Simulation summary

* delafossite copper(I) aluminate (R-3m, rhombohedral), pressurized to 4 GPa: PET-OMAD-S (machine-learned potential) modulus of rigidity (Hill average) 77.59 GPa, Hill-averaged Young's modulus 205.7 GPa, single-crystal elastic constant C11 318.3 GPa, single-crystal elastic constant C12 91.52 GPa, single-crystal elastic constant C13 104.3 GPa, single-crystal elastic constant C33 609.6 GPa